Simulation summary

Calculations on a two-dimensional (2D) nanosheet of InSe with DFT-LDA yield an electron affinity of 4.77 eV. Calculations on a two-dimensional (2D) nanosheet of Bi2Te3 (bilayer, 180° twist, Te above subsurface Te) with rSCAN (remark: doubtful) yield an electron affinity of 4.27 eV. With PW91, we obtain for a two-dimensional (2D) nanosheet of WSe2 (2L, θ = 180°, Se atop Se) an electron affinity of 3.54 eV. With PBE+D3(BJ), we obtain for a two-dimensional (2D) nanosheet of PtO2 (parallel-stacked bilayer with O directly above non-interfacial O) an electron affinity of 5.45 eV.